{"compound": "4H-SiC(0001), with one F on each top Si atom", "system": "etch step (*C)3SiF + HF(g) → (*C)2SiF2 + *CH (HF breaking the Si-C back bond), 0.98 nm² cell", "method": "HSE06-D3(BJ)//r2SCAN+rVV10 with a ωB97M-V cluster correction", "remark": "not checked against measurements; on the hexagonally stacked one of this polytype's two terraces", "adsorption energy before reaction (negative if bound) [eV]": -0.07, "reaction energy (from the separated reactants to the product) [eV]": 1.26}
{"compound": "SiO2/Si3N4", "system": "Si atom (bonded to 4 N at 1.68 to 1.82 Å; 0.0 Å from the defect's centre; 6.4 Å into the amorphous Si3N4 from the interface) at a Si dangling bond (backed by three N) (charge +1; 6.4 Å into the amorphous Si3N4 from the interface) in a stack", "method": "PBEsol ΔSCF on HSE06 geometries", "remark": "atoms' shifts narrowly missed their lab check; one small model of the interface; the frozen core made Si's shifts 12% too large in test molecules", "core-level Si 2p binding-energy shift (relative to the mean line inside the amorphous Si3N4 without the defect) [eV]": 0.80, "initial-state part of the Si 2p shift (relative to the mean line inside the amorphous Si3N4 without the defect) [eV]": 0.81, "final-state (screening) part of the Si 2p shift (relative to the mean line inside the amorphous Si3N4 without the defect) [eV]": -0.01}